First-principles data

P42/nmc-phase Hf0.5Zr0.5O2 (tetragonal), coherent with the (101) plane of the polar phase at -2% biaxial strain, in its own most stable orientation, one SQS supercell (Hf16Zr16O64) by r2SCAN+rVV10 => average effective coordination number of Hf 6.6, mean bond distance of Hf to its bonded neighbours 2.127 Å, average effective coordination number of Zr 6.7, mean bond distance of Zr to its bonded neighbours 2.140 Å, average effective coordination number of O 3.3, mean bond distance of O to its bonded neighbours 2.133 Å
HfO2, orthorhombic, space group Pbcn (No. 60), at its own relaxed lattice constants by r2SCAN+rVV10 => average effective coordination number of Hf 5.9, mean bond distance of Hf to its bonded neighbours 2.081 Å, average effective coordination number of O 2.9, mean bond distance of O to its bonded neighbours 2.081 Å